When a surface Mg atom (bonded to 5 O, and to O of the adsorbate; 0.1 Å above the adsorbate-free surface's top heavy atom; one of 2 alike) beside intact adsorbed CO2 on clean MgO(100) slab (adsorbate coverage of 0.71 per nm²) is calculated with r2SCAN ΔSCF on r2SCAN+rVV10 geometries, the Mg 2p3/2 BE shift from the substrate signal is 0.80 eV, the initial-state term of ΔE_B(Mg 2p3/2) relative to the substrate line is 0.50 eV and the final-state contribution to the Mg 2p3/2 core-level shift relative to the substrate peak is 0.30 eV.